Computed values

Crystal  Space group  Case  Method  Remark  Result
zinc blende InP  F-43m  P self-interstitial (P_{i}), charge +1, Cs symmetry, local vibrational mode: the 2nd highest of 7 found about its light atoms  HSE06 at r2SCAN's lattice  -  ω_harm (64-site cell, 1 k-point) 405 1/cm
CuAu-I ordered InGaAs2  P-4m2  In-site vacancy paired with H in an interstitial position (V_{In}–H_{i}), In and Ga in alternate (001) planes (the real alloy is mostly random), charge -1, Cs symmetry, local vibrational mode: the highest of 3, mainly a stretch of As-H  RPBE at r2SCAN's lattice  -  ω_harm (64-site cell, 1 k-point) 2000 1/cm
hydroxylated α-cristobalite SiO2(101) (single silanols, 4.9 OH/nm²)  -  band of the Hf-Cl stretch of Cl bonded to Hf (one mode per cell) at the reacting site after the step O-HfCl3* + H2 → O-HfHCl2* + HCl (earlier: HfCl4 binds at O-H and loses Cl as HCl), 1.6 nm² cell  HSE06-D3(BJ)  such values missed their lab check in r2SCAN+rVV10; the product may have lower forms  harmonic vibrational wavenumber ν̃ 381 1/cm
c-BN  -  C-on-B substitution paired with H in an interstitial position (C_{B}–H_{i}), charge -2, C1 but nearly Cs symmetry, local vibrational mode: the 3rd highest of 3, a bend or wag of H across its bond to C  RPBE at r2SCAN's lattice  -  ω_harm 1403 1/cm
amorphous InGaZnO4 slab bearing 6.9 OH per square nanometer of surface  -  band of the Si-O stretch of O bonded to Ga and Si (one mode per cell) at the reacting site before the step O-H* + O-Si(SiCl3)Cl2* → (O)2Si(SiCl3)Cl* + HCl (earlier: Si2Cl6 binds at O-H and loses Cl as HCl; SiCl3 = trichlorosilyl), 1.2 nm² cell  GGA-PBEsol  such values missed their lab check in r2SCAN+rVV10; one small patch, and a learned potential made the glass  harmonic vibrational wavenumber ν̃ 1043 1/cm
rutile GeO2  -  As-on-Ge substitution paired with a N-on-O substitution (AsGe–NO), charge 0, Cs symmetry, local vibrational mode: the only one  RPBE at r2SCAN's lattice  its lab check passed, but had no case like this  ω_harm 968 1/cm
zinc-blende ZnS  F-43m  interstitial H, charge +1, C3v symmetry, local vibrational mode: the highest of 4 found about its light atoms, mainly a stretch of S-H  HSE06 at r2SCAN's lattice  -  ω_harm (64-site cell, 1 k-point) 2744 1/cm
A-type La2O3  -  O self-interstitial paired with the O self-interstitial (O_{i}–O_{i}), charge -2, at a 6-fold site of O, C1 symmetry, local vibrational mode: the 3rd highest of 6  HSE06 at r2SCAN's lattice  its lab check passed, but had no case like this; may lie within the host's longitudinal optical band  ω_harm (70-site cell, 1 k-point) 606 1/cm
bare monoclinic HfO2(-111)  -  band of the antisymmetric Hf-O stretch of O bonded to four Hf (one mode per cell) at the reacting site after the step HfCl3* → HfCl2* + Cl* (earlier: HfCl4 dissociates at its bond to Cl), 1.3 nm² cell  rev-vdW-DF2  such values missed their lab check in r2SCAN+rVV10; the product may have lower forms; less sure, as it couples to atoms that were held  harmonic vibrational wavenumber ν̃ 544 1/cm
pristine Ru(0001) slab  -  band of the antisymmetric deformation of CH3 bonded to Si (mixed with the umbrella of CH3 bonded to N; the higher in wavenumber of 2 such; 3 modes per cell) at the reacting site after the step SiMe3* → SiMe2* + Me* (earlier: SiMe3(NMe2) dissociates at its bond to NMe2), 1.0 nm² cell  GGA-PBEsol  such values missed their lab check in r2SCAN+rVV10; the product may have lower forms  intensity-weighted band centre (harmonic) 1357 1/cm
bare Ge(100), with buckled dimers (p(2×2))  -  band of the rock of CH3 bonded to Si (the highest in wavenumber of 3 such; 3 modes per cell) at the reacting site after the step SiMe3(NMe2) → SiMe3* + NMe2*, 1.3 nm² cell  r2SCAN+rVV10  the product may have lower forms  intensity-weighted band centre (harmonic) 848 1/cm; vibrational wavenumber in the harmonic approximation with hydrogen exchanged for deuterium 705 1/cm
pristine W(110) slab  -  band of the bend of CH bonded to two C and two W (mixed with the bend of CH bonded to two C and three W; the 4th highest in wavenumber of 5 such; one mode per cell) at the reacting site after the step RuCp2 → Ru(C5H5)* + C5H5*, 1.1 nm² cell  rev-vdW-DF2  such values missed their lab check in r2SCAN+rVV10; the product may have lower forms  harmonic vibrational wavenumber ν̃ 778 1/cm